Calculated properties

| formula | case | theory | remark | optical effective mass along a (undoped host with as many electrons in rigid bands) [m_e] | optical effective mass along b (undoped host with as many electrons in rigid bands) [m_e] | optical effective mass along c (undoped host with as many electrons in rigid bands) [m_e] |
|---|---|---|---|---|---|---|
| MgZnO2 (Pmc21) with In on 12.5% of the Zn sites (2.6×10²¹ cm⁻³) | ordered alloy, periodic array of neutral dopants, at the undoped r2SCAN lattice, no spin-orbit coupling | r²SCAN | the same calculation in HSE06 missed its lab check | 0.591 | 0.612 | 0.599 |
| Si-doped MgZnO₂ (Pmc2₁) with 3.12% of the Zn sites replaced by Si (6.6×10²⁰ cm⁻³) | ordered alloy, periodic array of neutral dopants, at the undoped r2SCAN lattice, no spin-orbit coupling | LAK on r²SCAN geometries | the same calculation in HSE06 missed its lab check | 0.496 | 0.514 | 0.505 |
| MgZnO₂:Ce (space group Pmc2₁) with Ce substituting 6.25% of Mg, [Ce_Mg] = 1.3×10²¹ cm⁻³ | ordered alloy, periodic array of neutral dopants, at the undoped r2SCAN lattice, no spin-orbit coupling | HSE06 on r²SCAN geometries | this method missed its lab check | 0.480 | 0.496 | 0.488 |